According to r2SCAN+rVV10, Fm-3m Ag(111) on Pnma BaCO3(100) has a shortest nearest-neighbor distance across the interface of 2.50 Å and an interface dipole potential step ΔV of 0.911 eV.
At the r2SCAN+rVV10 level, orthorhombic ZnGeN2(010) covered by tetragonal TiAl(101) shows a shortest nearest-neighbor distance across the interface of 1.94 Å and an interface dipole potential step ΔV of -0.336 eV.
At the r2SCAN+rVV10 level, P63/mmc Ti2AlC(0001) on P42/mnm MgTa2O6(101) shows a shortest nearest-neighbor distance across the interface of 1.95 Å and an interface dipole potential step ΔV of 1.07 eV.
According to r2SCAN+rVV10, tetragonal BaO2(110) covered by fcc Pt(100), fit 3 has a shortest nearest-neighbor distance across the interface of 2.10 Å and an interface dipole potential step ΔV of 4.12 eV.
According to r2SCAN+rVV10, orthorhombic Zn2SnO4(001) [spinel (100)] covered by L10 NbIr(110) has a shortest nearest-neighbor distance across the interface of 1.86 Å.
According to r2SCAN+rVV10, orthorhombic Ca2Ga2O5(110) covered by bcc Ta(110) has a shortest nearest-neighbor distance across the interface of 2.06 Å and an interface dipole potential step ΔV of 2.34 eV.
At the r2SCAN+rVV10 level, rhombohedral MgCN2(01-12) covered by tetragonal TaO2(100), fit 2 shows a shortest nearest-neighbor distance across the interface of 1.97 Å and an interface dipole potential step ΔV of 0.930 eV.
At the r2SCAN+rVV10 level, Pm-3m SrMg(100) on Fm-3m CsF(100), fit 2 shows a shortest nearest-neighbor distance across the interface of 2.00 Å and an interface dipole potential step ΔV of 3.34 eV.
At the r2SCAN+rVV10 level, monoclinic Al2O3(100) covered by hexagonal Ti(0001) shows a shortest nearest-neighbor distance across the interface of 2.08 Å and an interface dipole potential step ΔV of 1.92 eV.
At the r2SCAN+rVV10 level, Fm-3m Al(100) on P21 HfZrO4(001) [ferroelectric hafnia (100)], fit 3 shows a shortest nearest-neighbor distance across the interface of 1.81 Å and an interface dipole potential step ΔV of 0.343 eV.
At the r2SCAN+rVV10 level, orthorhombic MgTe2O5(010) covered by orthorhombic PtGe(011) shows a shortest nearest-neighbor distance across the interface of 1.91 Å and an interface dipole potential step ΔV of 0.660 eV.
At the r2SCAN+rVV10 level, tetragonal BaO2(001) covered by hexagonal C(0001), fit 2 shows a shortest nearest-neighbor distance across the interface of 2.83 Å and an interface dipole potential step ΔV of -0.138 eV.
According to r2SCAN+rVV10, cubic Rb2TeCl6(111) covered by 1T-PdTe2(0001) has a shortest nearest-neighbor distance across the interface of 3.65 Å and an interface dipole potential step ΔV of 0.229 eV.
According to r2SCAN+rVV10, half-Heusler LiZnN(110) covered by TaN(10-10) (P-6m2), fit 2 has a shortest nearest-neighbor distance across the interface of 1.95 Å and an interface dipole potential step ΔV of 2.29 eV.
At the r2SCAN+rVV10 level, tetragonal Li2CN2(101) covered by cubic CoSi2(111) shows a shortest nearest-neighbor distance across the interface of 1.89 Å and an interface dipole potential step ΔV of 2.28 eV.
At the r2SCAN+rVV10 level, orthorhombic SiSe2(110) covered by tetragonal WSi2(101) shows a shortest nearest-neighbor distance across the interface of 2.59 Å and an interface dipole potential step ΔV of 1.24 eV.